Computed values

antiperovskite Rb₃OBr was studied in r2SCAN+rVV10 (remark: has imaginary modes), where its most imaginary phonon frequency equals -24 cm-1, its highest phonon frequency equals 312 cm-1 and its highest longitudinal phonon frequency at gamma equals 290 cm-1.

Within DFT-r2SCAN, Mg3Ta2O8 (Cmce) is found to have a rms displacement at 298 K (Mg, a) of 0.072 Å, a rms displacement at 298 K (Mg, b) of 0.080 Å, a rms displacement at 298 K (Mg, c) of 0.074 Å, a rms displacement at 298 K (Ta, a) of 0.066 Å, a rms displacement at 298 K (Ta, b) of 0.062 Å and a rms displacement at 298 K (Ta, c) of 0.061 Å.

Within r2SCAN+U, rhombohedral FeNi₂SbO₆ (R3, No. 146) is found to have an isochoric specific heat at 298 K of 0.482 J/(g K).

alpha-zirconium oxide phosphate was studied in DFT-r2SCAN, where its mean phonon frequency (Zr) equals 233 cm-1, its mean phonon frequency (P) equals 652 cm-1 and its mean phonon frequency (O) equals 502 cm-1.

Within DFT-r2SCAN, rhombohedral MoTeO₆ (R3̄, No. 148) is found to have a highest phonon frequency of 942 cm-1, a mean phonon frequency of 402 cm-1, a Debye temperature of the mean phonon frequency of 771 K, a widest phonon gap of 142 cm-1, a zero point energy of 74.8 meV/atom and an isochoric specific heat at 298 K of 0.454 J/(g K).

Electrons in NdCuOTe (P4/nmm) was studied in DFT-HSE06, where its highest power factor over relaxation time (300 K) equals 22 ×10¹⁰ W/(m K² s), its highest power factor over relaxation time (600 K) equals 51 ×10¹⁰ W/(m K² s) and its highest power factor over relaxation time (900 K) equals 77 ×10¹⁰ W/(m K² s).

CoGaAlO4 (P41) (at 600 K) was studied in r2SCAN+U, where its lattice thermal conductivity within one 100 nm grain (a) equals 6.1 W/(m K), its lattice thermal conductivity within one 100 nm grain (b) equals 6.1 W/(m K) and its lattice thermal conductivity within one 100 nm grain (c) equals 6.4 W/(m K).

Mobile electrons in trigonal PdRb₂C₂ (P3̄m1, No. 164) was studied in HSE06 + spin-orbit coupling, where its highest power factor over relaxation time (300 K) equals 10 ×10¹⁰ W/(m K² s), its highest power factor over relaxation time (600 K) equals 27 ×10¹⁰ W/(m K² s) and its highest power factor over relaxation time (900 K) equals 42 ×10¹⁰ W/(m K² s).

orthorhombic Al₂Ba₃N₄ (Pnna, No. 52) (at a temperature of 600 K) was studied in DFT-r2SCAN, where its cubic forces at classical thermal displacements percent of harmonic equals 21, its four phonon percent of heat carrying phonons scattering equals 12 and its tunnelling percent of conductivity equals 33.

tetragonal In₂SbP (I4̄2d, No. 122) was studied in r2SCAN+rVV10, where its isochoric specific heat at 298 K equals 0.244 J/(g K).

Mobile electrons in tetragonal InMg₂AgTe₄ (I4̄2m, No. 121) was studied in r2SCAN + spin-orbit coupling, where its Seebeck coefficient at 600 K (doping 1e+18 per cm³) equals -394 μV/K, its Seebeck coefficient at 600 K (doping 1e+19 per cm³) equals -220 μV/K, its Seebeck coefficient at 600 K (doping 1e+20 per cm³) equals -123 μV/K and its Seebeck coefficient at 600 K (doping 1e+21 per cm³) equals -55 μV/K.

Within DFT-r2SCAN, Pb2SnO4 (P42/mbc) (at 300 K) is found to have a cubic forces at classical thermal displacements percent of harmonic of 17, a four phonon percent of heat carrying phonons scattering of 14 and a tunnelling percent of conductivity of 10.

The N 1s core level of CuPN2 (I-42d) (reference: TiN, in space group 225) was studied in DFT-r2SCAN, where its binding energy from the valence band top equals 398.27 eV, its binding energy shift equals 1.10 eV, its initial state part of the shift equals -0.20 eV and its screening part of the shift equals 1.30 eV.

trigonal Ag₂SrTe₂ (P3̄m1, No. 164) was studied in r2SCAN + spin-orbit coupling, where its undoped Seebeck coefficient with scattering by density of states (600 K) equals -973 μV/K and its undoped Seebeck coefficient with scattering by density of states (900 K) equals -671 μV/K.

Within DFT-r2SCAN, Cu8Ga2Al (C2/m) is found to have a highest phonon frequency of 305 cm-1, a mean phonon frequency of 168 cm-1, a Debye temperature of the mean phonon frequency of 321 K, a widest phonon gap of 40 cm-1, a zero point energy of 31.2 meV/atom and an isochoric specific heat at 298 K of 0.383 J/(g K).

Within DFT-r2SCAN, monoclinic Al₂Mg₃N₄ (C2/c, No. 15) is found to have a rms displacement along one axis at 0 K (Mg) of 0.052 Å, a rms displacement along one axis at 0 K (Al) of 0.042 Å and a rms displacement along one axis at 0 K (N) of 0.052 Å.